| compound | space group | system | functional | result |
|---|---|---|---|---|
| SnC2O6 | C222 | at 2.5 GPa | MACE-MPA-0 (machine-learned potential) | V/N 10.8 Å3/atom |
| Hg3 S2 Te1 | C2, no. 5 | - | hybrid DFT (HSE06) | calculated Eg^dir 1.239 eV |
| alpha-cesium chloride | Pm-3m, no. 221 | +1.5% biaxial strain parallel to (111) | DFT (PBEsol) | energy relative to the unstrained structure 1.315 meV atom⁻¹; average in-plane stress (tensile positive) 0.465 GPa |
| Al1 As7 In6 | Cm, no. 8 | +0.8% axial strain in the [100] direction | MACE-MPA-0 (machine-learned potential) | energy relative to the unstrained structure 0.221 meV atom⁻¹; σ_uniaxial (tensile > 0) 0.308 GPa |